Simulation summary

Zr<sub>2</sub>Ir<sub>3</sub>In<sub>2</sub> (R-3m)
functional: r²SCAN
lattice parameter along the a axis: 4.609 Å
c: 21.79 Å

(001) CuPdBiSe<sub>3</sub> surface (P2<sub>1</sub>2<sub>1</sub>2<sub>1</sub>), 20.0 Å thick film
functional: r2SCAN+D3(BJ)-ATM
CBM depth below vacuum: 4.54 eV

(10-10) BaMg<sub>2</sub>FeH<sub>8</sub> surface (P-3m1), 11.7 Å thick film
functional: PBEsol
CBM depth below vacuum: 2.53 eV

Bi<sub>2</sub>Sb<sub>2</sub>Se<sub>3</sub>Te<sub>3</sub>, arsenic replacing selenium (3-fold site) in a sheet, 1 of 6 replaced
functional: HSE06
calculated widest band gap in the vicinity of the Fermi level: 0.761 eV
calculated E<sub>LUMO</sub> − E<sub>HOMO</sub>: 0.000 eV

Si<sub>2</sub>C (P2/m), neutral carbon self-interstitial, 24-site supercell, μ_Si at the Si-rich limit
functional: PBEsol
formation enthalpy: 1.49 eV

(100) Pd<sub>4</sub>Ge surface (Cmmm), 6.0 Å thick film
functional: HSE06
remark: doubtful
density of states within about 0.2 eV of the Fermi energy: 0.363 states/eV per atom

(100) La<sub>3</sub>RhAu surface (Cmcm), 8.2 Å thick film
functional: r²SCAN
average nearest-neighbor distance: 2.822 Å
film thickness (nucleus to nucleus): 6.160 Å
shortest interatomic contact: 2.710 Å

GdTaO<sub>4</sub> (P2/c), hafnium replacing tantalum, 25% Hf-doped
functional: rMS-RPBEl
total magnetic moment per cell: 27 μB
largest single-site spin moment (m<sub>max</sub>): 6.804 μB

In<sub>3</sub>Ga<sub>3</sub>AsSb<sub>5</sub> (P3m1), neutral indium-site vacancy (site 1 of 3), 36-atom host supercell
functional: PBEsol
remark: doubtful: the moment doesn't fit the electron count, so bands are partly filled on this k-mesh
total magnetic moment per cell: 0.555 μB
largest single-site spin moment (m<sub>max</sub>): 0.064 μB

EuPdP (P63/mmc)
functional: PBEsol
density of states within about 0.4 eV of the Fermi energy: 2.482 states/eV per atom
spin polarisation of the electronic states near the Fermi level: 87.71 %
largest single-site spin moment (m<sub>max</sub>): 6.625 μB

(101) Y<sub>3</sub>CuZn<sub>2</sub> surface (P4/mmm), 9.9 Å thick film
functional: PBEsol
WF: 3.40 eV

(001) FeNb<sub>2</sub>O<sub>6</sub> surface (C2/m), 6.0 Å thick film
functional: r²SCAN
CBM depth below vacuum: 2.68 eV

Cu3SbSe4 (I-42m), Ag substituting for Cu (site 1 of 2), 1 in 12
functional: HSE06
density of states within about 0.4 eV of the Fermi energy: 0.114 states/eV per atom

AgC2N2H4S (P-1)
functional: r²SCAN
calculated widest band gap in the vicinity of the Fermi level: 3.376 eV
calculated E<sub>LUMO</sub> − E<sub>HOMO</sub>: 3.376 eV

Mg<sub>4</sub>IrPtAl<sub>2</sub> (P-6m2), manganese replacing magnesium (next to 3 Al, 3 Ir, 4 Mg and 1 Pt), 1 of 16 replaced
functional: HSE06
density of states within about 0.4 eV of the Fermi energy: 0.384 states/eV per atom
spin polarisation of the electronic states near the Fermi level: 2.91 %
total magnetic moment per cell: 3.917 μB
largest single-site spin moment (m<sub>max</sub>): 4.440 μB

V<sub>3</sub>CoNi<sub>2</sub>Si<sub>3</sub> (P3m1)
functional: MACE-MPA-0 (machine-learned potential)
C44: 34.59 GPa
Poisson's ratio ν<sub>H</sub> in the Hill approximation: 0.374
longitudinal wave velocity of the polycrystalline aggregate: 5.891 km/s
polycrystalline transverse sound velocity: 2.643 km/s
Debye temperature derived from elastic moduli: 370.1 K